Calculated properties

r²SCAN gives LaMoBO$_6$ (P2$_1$/c, No. 14) a formation energy of a surface O vacancy of 4.24 eV. HSE06 predicts that Ba3AgCr4(PO4)8 (P1) has an average volume per atom of 13.5 Å³ per atom. r²SCAN predicts that TiTaN (P4/nmm, No. 129) has a formation energy from the elements of -1.25 eV/atom. r²SCAN predicts that Sr2ZnUO6 (P21/c) has a magnetic moment per atom of 0.00 μ_B/atom. the study of a defect (r2SCAN+rVV10, against HSE06's band edges) gives interstitial Li in Sc2Te3 (Fddd) a ΔE$_f$ of the defect at midgap under optimal growth conditions for its formation of -0.15 eV and an interstitial formation energy at mid-gap (elemental reference) of -1.50 eV. r2SCAN0 gives BaSrO$_2$ (R$\bar{3}$m, No. 166) a formation energy from the elements of -2.83 eV/atom. r²SCAN predicts that the (010) face of TaSi$_{15}$B$_8$P$_8$ (C2, No. 5) (remark: may be polar) has a specific surface energy of 1.58 J m-2. HSE06 predicts that copper(I) azide (I4$_1$/amd, No. 141) has a calculated band gap of 2.04 eV. Measurements on CuN3 (I41/a) find a band gap of 4.17 eV. r2SCAN+rVV10 predicts that Ti$_4$SnC$_3$ (P6$_3$/mmc, No. 194) has a magnetic moment per atom of 0.00 μ_B/atom. r²SCAN gives V4W3Mo4 (C2/m) a bulk modulus B of 259 GPa. r2SCAN+rVV10 predicts that FeZrCl$_6$ (P$\bar{3}$1c, No. 163) has a formation energy from the elements of -1.79 eV/atom. r2SCAN+rVV10, without spin-orbit coupling, over all directions predicts that Sc2TeS2 (Immm) has a m$_e$* of 0.66 m₀.